DFT results

With r2SCAN+U, we obtain for the (001) surface of Bi2InCrO6 (space group P21/c) (ending in BiO over O) a theoretical surface band gap of 1.58 eV.
With DFT (r2SCAN), we obtain for the orthorhombic MgSe₂O₅ (010) surface (space group Pbcn) (2 O termination above 2 Se and MgO₃) a theoretical surface band gap of 3.51 eV.
Calculations on the monoclinic As₂S₃O₁₂ (001) surface (space group P2₁/c) (O termination above 2 O) with r2SCAN+rVV10 yield a theoretical surface band gap of 5.07 eV.
Calculations on the sillenite Bi₁₂SiO₂₀ (310) surface (Bi (out of Bi₂O₃) termination above a half-occupied layer of O, 3 O, a half-occupied layer of O, O, BiO₃ (out of Bi₂O₃) and Bi₂O) with DFT (r2SCAN) yield a theoretical surface band gap of 2.91 eV.